{"compound": "non-crystalline Ga-Zn oxide of metal composition Ga:Zn = 2:1", "system": "Ga atom (bonded to 4 O; 3.15 Å from the defect) at an O vacancy holding one H (charge -1; as H on metal; the missing O was bonded to 2 Ga and 1 Zn; nearest metals Ga at 1.7 Å, Zn at 2.0 Å, Ga at 2.5 Å, Zn at 3.0 Å and Ga at 3.1 Å)", "method": "r²SCAN", "remark": "such values missed their lab check; a learned potential made the glass; metals trap two of the electrons", "NQCC C_Q for Ga-71 [MHz]": -15.2, "EFG tensor asymmetry": 0.60}
{"compound": "In-Ga-Zn oxide (amorphous, 3:2:1 metal atomic ratio)", "system": "Ga atom (bonded to 5 O at 1.85 to 2.08 Å), quenched, defect-free, sample ID 4", "method": "r²SCAN", "remark": "such values missed their lab check; a learned potential made the glass", "NQCC C_Q for Ga-71 [MHz]": -27.2, "EFG tensor asymmetry": 0.76}
{"compound": "amorphous In-Ga oxide (In:Ga = 1:2)", "system": "Ga atom (bonded to 5 O at 1.89 to 1.99 Å), defect-free, quenched sample 5", "method": "r²SCAN", "remark": "such values missed their lab check; a learned potential made the glass", "NQCC C_Q for Ga-71 [MHz]": -11.2, "EFG tensor asymmetry": 0.74}
{"compound": "non-crystalline Ga-Zn oxide of metal composition Ga:Zn = 5:1", "system": "Ga atom (bonded to 4 O at 1.82 to 1.86 Å) (the highest in coupling of 3 such), quenched, defect-free, sample ID 3", "method": "r²SCAN", "remark": "such values missed their lab check; a learned potential made the glass", "NQCC C_Q for Ga-71 [MHz]": 15.4, "EFG tensor asymmetry": 0.81}
{"compound": "amorphous Ga2O3", "system": "Ga atom (bonded to 4 O and 1 H; to 4 O without the defect; 1.85 Å from the defect) at interstitial H (charge -1; as H on metal; nearest metals Ga at 1.6 Å, Ga at 1.8 Å, Ga at 2.8 Å, Ga at 2.8 Å and Ga at 3.0 Å)", "method": "r²SCAN", "remark": "such values missed their lab check; a learned potential made the glass; usually not the lowest form at this charge; includes a lasting rearrangement of the glass", "NQCC C_Q for Ga-71 [MHz]": 14.6, "EFG tensor asymmetry": 0.75}
{"compound": "In-Ga-Zn oxide (amorphous, 2:3:1 metal atomic ratio)", "system": "Ga atom (bonded to 5 O; 3.34 Å from the defect) at interstitial H (charge -1; as H on metal; nearest metals Ga at 1.7 Å, In at 2.2 Å, Ga at 2.8 Å, Zn at 2.9 Å and In at 3.0 Å)", "method": "LAK on r²SCAN geometries", "remark": "such values missed their lab check; a learned potential made the glass; usually not the lowest form at this charge; includes a lasting rearrangement of the glass", "NQCC C_Q for Ga-71 [MHz]": 20.2}
{"compound": "non-crystalline In-Ga oxide of metal composition In:Ga = 2:1", "system": "Ga atom (with a share of the trapped electrons; neighbours O at 1.90, 1.91, 2.07 and 2.12 Å; nearest metal Ga at 2.60 Å; 1.85 Å from the defect) at an O vacancy holding one H (charge -1; as H on metal; the missing O was bonded to 1 In and 2 Ga; nearest metals Ga at 1.8 Å, Ga at 2.0 Å, In at 2.4 Å, Ga at 2.8 Å and In at 3.1 Å)", "method": "r²SCAN", "remark": "such values missed their lab check; a learned potential made the glass; it may ionize in a larger cell; metals trap two of the electrons, and in HSE06 such forms are almost never as stable as charge +1", "NQCC C_Q for Ga-71 [MHz]": -21.1, "EFG tensor asymmetry": 0.37}
{"compound": "non-crystalline In-Ga oxide of metal composition In:Ga = 1:5", "system": "Ga atom (with a share of the trapped electrons; neighbours O at 1.86, 1.88 and 1.92 Å; nearest metal Ga at 2.59 Å; 1.59 Å from the defect) at an O vacancy (charge 0; the missing O was bonded to 3 Ga; nearest metals Ga at 1.4 Å, Ga at 1.6 Å, Ga at 2.8 Å, Ga at 3.2 Å and Ga at 3.4 Å)", "method": "r²SCAN", "remark": "such values missed their lab check; a learned potential made the glass; the sign means little, as η is near 1", "NQCC C_Q for Ga-71 [MHz]": 10.8, "EFG tensor asymmetry": 0.79}
{"compound": "In-Ga-Zn oxide (amorphous, 1:4:1 metal atomic ratio)", "system": "Ga atom (bonded to 4 O; to 5 O without the defect; 2.42 Å from the defect) at an O vacancy holding two H (charge 0; as two H on metals; the missing O was bonded to 3 Ga and 1 Zn; nearest metals Ga at 1.7 Å, Ga at 2.0 Å, Ga at 2.4 Å, Zn at 2.7 Å and Ga at 3.5 Å)", "method": "r²SCAN", "remark": "such values missed their lab check; a learned potential made the glass", "NQCC C_Q for Ga-71 [MHz]": 13.2, "EFG tensor asymmetry": 0.75}
{"compound": "In-Ga-Zn oxide (amorphous, 4:1:1 metal atomic ratio)", "system": "Ga atom (bonded to 4 O; 3.30 Å from the defect) at interstitial H (charge -1; as a hydroxyl; nearest metals In at 2.6 Å, In at 2.7 Å, In at 2.7 Å, In at 3.0 Å and In at 3.1 Å)", "method": "HSE06 on r²SCAN geometries", "remark": "such values missed their lab check; a learned potential made the glass; it may ionize in a larger cell; metals trap two of the electrons, and in HSE06 such forms are almost never as stable as charge +1", "NQCC C_Q for Ga-71 [MHz]": 17.0}
{"compound": "In-Ga-Zn oxide (amorphous, 1:3:6 metal atomic ratio)", "system": "Ga atom (bonded to 4 O; 3.38 Å from the defect) at an O vacancy holding two H (charge 0; as two H on metals; the missing O was bonded to 1 Ga and 3 Zn; nearest metals Ga at 1.6 Å, Zn at 2.1 Å, Zn at 2.2 Å, Zn at 2.7 Å and Zn at 3.4 Å)", "method": "LAK on r²SCAN geometries", "remark": "such values missed their lab check; a learned potential made the glass", "NQCC C_Q for Ga-71 [MHz]": -9.8}
{"compound": "non-crystalline Ga-Zn oxide of metal composition Ga:Zn = 1:1", "system": "Ga atom (bonded to 4 O; 3.19 Å from the defect) at an O vacancy (charge +2; the missing O was bonded to 2 Ga and 1 Zn; nearest metals Ga at 2.0 Å, Ga at 2.1 Å, Zn at 2.1 Å, Ga at 2.2 Å and Ga at 3.2 Å)", "method": "r²SCAN", "remark": "such values missed their lab check; a learned potential made the glass; includes a lasting rearrangement of the glass", "NQCC C_Q for Ga-71 [MHz]": 20.3, "EFG tensor asymmetry": 0.73}
{"compound": "In-Ga-Zn oxide (amorphous, 2:1:3 metal atomic ratio)", "system": "Ga atom (bonded to 4 O at 1.81 to 1.88 Å), quenched, defect-free, sample ID 7", "method": "r²SCAN", "remark": "such values missed their lab check; a learned potential made the glass", "NQCC C_Q for Ga-71 [MHz]": -15.5, "EFG tensor asymmetry": 0.76}
{"compound": "In-Ga-Zn oxide (amorphous, 1:2:1 metal atomic ratio)", "system": "Ga atom (bonded to 4 O; 3.59 Å from the defect) at an O vacancy (charge 0; the missing O was bonded to 1 In and 2 Ga; nearest metals Ga at 1.4 Å, Ga at 1.5 Å, In at 3.3 Å, In at 3.4 Å and Ga at 3.5 Å)", "method": "LAK on r²SCAN geometries", "remark": "such values missed their lab check; a learned potential made the glass; includes a lasting rearrangement of the glass", "NQCC C_Q for Ga-71 [MHz]": 22.7}
{"compound": "In-Ga-Zn oxide (amorphous, 2:1:2 metal atomic ratio)", "system": "Ga atom (bonded to 5 O at 1.90 to 2.00 Å), quenched, defect-free, sample ID 6", "method": "HSE06 on r²SCAN geometries", "remark": "such values missed their lab check; a learned potential made the glass", "NQCC C_Q for Ga-71 [MHz]": 12.5}
{"compound": "non-crystalline Ga-Zn oxide of metal composition Ga:Zn = 1:2", "system": "Ga atom (bonded to 4 O at 1.83 to 1.89 Å) (the lower in coupling of 2 such), quenched, defect-free, sample ID 5", "method": "r²SCAN", "remark": "such values missed their lab check; a learned potential made the glass", "NQCC C_Q for Ga-71 [MHz]": -7.1, "EFG tensor asymmetry": 0.72}